Q: What does r²SCAN give for Zn<sub>2</sub>In<sub>2</sub>Sn (space group P2/m)?
A: The CIELAB lightness L* is 94, the CIELAB a* (+ red, − green) is 0.00, the b* value is 0.00 and the C* is 1.

Task: estimate the r²SCAN result for NaSr<sub>2</sub>CmTi<sub>4</sub>O<sub>12</sub> (space group P-42m).
Answer: calculated lowest direct bandgap 2.29 eV and bandgap calculated with spin–orbit coupling (SOC) 2.00 eV

Q: What does HSE06 give for YIrPdSi2 (space group I-4m2)?
A: The calculated band-gap energy is 0.00 eV.

Task: estimate the r2SCAN+U result for trirutile-type nickel tantalate.
Answer: CBM effective mass 2.00 m0

Q: What does HSE06 give for TlBaIO<sub>6</sub> (space group P-31c)?
A: The calculated lowest direct bandgap is 3.30 eV, the bandgap calculated with spin–orbit coupling (SOC) is 3.27 eV and the calculated smallest direct gap including spin–orbit coupling (SOC) is 3.29 eV.

Task: estimate the r²SCAN result for molybdic oxide (space group Pnma).
Answer: electron mass parallel to the a-axis 0.32 m0, electron effective mass m<sub>e</sub>* along the b direction 1.2 m0 and m<sub>e</sub>* along c 1.3 m0

Task: estimate the r²SCAN result for Y2MgGeO6 (space group R-3).
Answer: Bader partial charge averaged over Y sites 2.24 e, Bader partial charge averaged over Mg sites 1.75 e, Bader partial charge averaged over Ge sites 2.55 e and Bader partial charge averaged over O sites -1.46 e

Task: estimate the r²SCAN result for Zr2PtAu (space group P21/m).
Answer: bandgap calculated with spin–orbit coupling (SOC) 0.00 eV